Task: estimate the r2SCAN result for Zn2SrGe2(101) (I4/mmm) (terminated by half a layer of Sr over Zn).
Answer: isotropic surface stress f (tensile positive) 0.9 N/m

Q: What does HSE06 give for the (10-11) surface of C40 CrSi2 (P6222) (ending in half a plane of Si over Si, from the bulk band edges)?
A: The ionization energy is 4.84 eV.

Q: What does r2SCAN give for IrP2(001) (P2_1/c) (terminated by P over P and Ir, from the bulk band edges)?
A: The ionization energy is 5.41 eV.

Task: estimate the HSE06 result for ordered ZnTe0.25Se0.75(100) (P-43m) (terminated by half a layer of Zn over TeSe, from the bulk band edges).
Answer: conduction band minimum below the vacuum level 3.54 eV

Task: estimate the HSE06 result for interstitial O next to interstitial O in β-Si3N4 (P63/m) (remark: O_i–O_i can rearrange into a lower defect; shallow levels aren't counted).
Answer: upper limit of the stable charge-state range 0 e

Q: What does r²SCAN+rVV10 with HSE06 band edges give for a Te substitutional on Sb (Te_Sb) in stibioclaudetite (SbAsO3)?
A: The (1-/1+) defect level above the top of the valence band is 2.92 eV, the (1-/1+) defect level below the bottom of the conduction band is 1.58 eV, the (3-/1-) defect level above the top of the valence band is 3.44 eV and the (3-/1-) defect level below the bottom of the conduction band is 1.06 eV.

Q: What does HSE06 give for F on O's site next to F on O's site in wurtzite ZnO (P63mc)?
A: The E_b for p-type limit, E_F = E_v (> 0 is attractive) is -0.49 eV, the E_b for E_F = E_v + E_g/2 (> 0 is attractive) is -0.49 eV, the E_b for n-type limit, E_F = E_c (> 0 is attractive) is -0.49 eV and the E_b for neutral defects (> 0 is attractive) is -0.49 eV.

Q: What does r²SCAN+rVV10 give for PdTa2Se4S2 (C2/m)?
A: The area-normalized exfoliation energy is 21.5 meV/Å^2, the energy cost per atom of exfoliating a layer is 75 meV per atom, the Fermi-level DOS of the isolated layer is 0.15 per eV per atom, the monolayer band overlap is 0.35 eV and the work function of the layer is 5.25 eV.